First-principles data

DFT (PBEsol) gives the (11-20) BeCdSSe surface (#156) (9.5 Å slab) an ionization energy of 5.44 eV.
HSE06 hybrid DFT predicts that a neutral missing nickel atom (VNi) in Ac2MnNiO6 (#12) (40-atom cell, μi = μi(pure element)) (remark: doubtful: it includes the strain energy of another functional's geometry) has a formation energy of 5.96 eV.
HSE06 hybrid DFT predicts that a (10-10) film of Sc3RhNi2Sn3 (about 13 Å thick (on the ordered crystal's own axes), with Hf for the outermost Sc) has a computed band gap of 0.00 eV.
MACE-MPA-0 (machine-learned potential) predicts that a neutral germanium-on-aluminum antisite defect (GeAl) in AgAl3Ge2La3 (#157) (27-atom cell, μi = μi(pure element)) has a formation energy of -0.03 eV.
r2SCAN meta-GGA gives a neutral missing tin atom (VSn) in InMg7Sn2 (#139) (periodic cell with 30 atoms) a mean outward shift of the defect site's first shell of neighbours of -0.219 Å and a largest shift of a host atom of 0.253 Å.
r2SCAN+SOC gives In2CuAu3Sn3 (P3m1) a density of states within about 0.2 eV of the Fermi level of 0.318 states/eV per atom.
PET-OMAD-S+D3(BJ) (machine-learned potential) gives AsRhTe (#29) a volume of 18.9 Å³/atom.
optB86b-vdW predicts that a 2D form of Se4SnZr (#11) (layer count 1) (remark: doubtful: it includes the strain energy of another functional's geometry) has a formation energy of -0.74 eV/atom.